Calculated properties

- SrHf(BO3)2 in R-3, at 600 K: r2SCAN frequency below which heat is carried in 100 nm grains (50%) 70 cm-1, frequency below which heat is carried in 100 nm grains (90%) 242 cm-1